Q: What does HSE06 give for Ti4C3Bi [#166]?
A: The average DOS within approximately ±0.2 eV of the Fermi level is 0.598 states/eV per atom.

Q: What does PBEsol give for Y3Se2 [R-3c]?
A: The average DOS within approximately ±0.2 eV of the Fermi level is 0.835 states/eV per atom.

Q: What does HSE06 give for a (110) film of SrCaAg2 (about 11 Å thick, with Mg for the outermost Ca) (remark: doubtful)?
A: The average DOS within approximately ±0.2 eV of the Fermi level is 0.400 states/eV per atom.

Task: estimate the r2SCAN result for CaIrSn3 [#107].
Answer: average DOS within approximately ±0.2 eV of the Fermi level 0.360 states/eV per atom

Task: estimate the PBEsol result for the CoV(10-10) surface [#194] (12.2 Å thin film).
Answer: average DOS within approximately ±0.2 eV of the Fermi level 1.358 states/eV per atom, spin polarization near the Fermi level -3.87 % and largest single-site spin moment (m_max) 0.988 μB

Task: estimate the PBEsol result for Fe2CoPtNi2 [#99].
Answer: average DOS within approximately ±0.2 eV of the Fermi level 0.972 states/eV per atom, spin polarization near the Fermi level -59.02 %, polycrystalline shear modulus in the Voigt-Reuss-Hill approximation 91.39 GPa, Young's modulus (Voigt–Reuss–Hill average) 241.6 GPa, single-crystal elastic constant C11 401.8 GPa and single-crystal elastic constant C12 111.6 GPa

Task: estimate the vdW-DF-cx result for a (101) film of Sc3PdGa2 (about 9 Å thick ({310} on the underlying cubic axes), with In for the outermost Ga).
Answer: average DOS within approximately ±0.2 eV of the Fermi level 0.838 states/eV per atom

Task: estimate the r2SCAN result for the Pd5Au(100) surface [#12] (11.3 Å thin film).
Answer: average DOS within approximately ±0.2 eV of the Fermi level 1.822 states/eV per atom

Q: What does r2SCAN give for the MgYPt2(110) surface [#225] (4.7 Å thin film)?
A: The average DOS within approximately ±0.2 eV of the Fermi level is 0.416 states/eV per atom.

Q: What does r2SCAN give for the (10-11) surface of Y4Pd2Ag [R-3m] (12.6 Å film)?
A: The average DOS within approximately ±0.2 eV of the Fermi level is 0.743 states/eV per atom.

Q: What does r2SCAN give for Mo4Rh5Zn [#123]?
A: The average DOS within approximately ±0.2 eV of the Fermi level is 0.529 states/eV per atom.

Q: What does LDA give for the (110) surface of Ti3Co2Cu [P4/mmm] (4.2 Å film)?
A: The average DOS within approximately ±0.2 eV of the Fermi level is 1.067 states/eV per atom and the largest single-site spin moment (m_max) is 0.000 μB.